drift-diffusion with HSE06 capture coefficients and radiative matrix elements gives Be in 4 nm of Ga23In13N36 a log10 of the internal quantum efficiency at 10 A/cm² of -0.309 %.
drift-diffusion with HSE06 capture coefficients and radiative matrix elements predicts that 10-nm-thick Sr-doped Ga17In19N36 has a log10 of the internal quantum efficiency at 10 A/cm² of -2.04 %.
drift-diffusion with HSE06 capture coefficients and radiative matrix elements predicts that Hg in 4 nm of Ga22In14N36 has a log10 of the internal quantum efficiency at 10 A/cm² of 1.88 %.
drift-diffusion with HSE06 capture coefficients and radiative matrix elements predicts that 6-nm-thick Ba-doped Al6Ga16In14N36 has a log10 of the internal quantum efficiency at 10 A/cm² of -0.267 %.
drift-diffusion with HSE06 capture coefficients and radiative matrix elements gives 10-nm-thick Ca-doped Ga19In17N36 a log10 of the internal quantum efficiency at 10 A/cm² of 1.88 %.